crystal  symmetry  method  Δn  refraction index
h-yttrium indate  -  r²SCANh, of the electrons alone, at long wavelengths  0.026  1.960
LaRbO₂  R3̄m  r²SCANh, of the electrons alone, at long wavelengths  0.140  1.846
RhScTe  F4̄3m  r²SCANh, of the electrons alone, at long wavelengths  0.000  3.689
TlCl₂  I4₁/a  HSEsol, of the electrons alone, at long wavelengths  0.012  1.869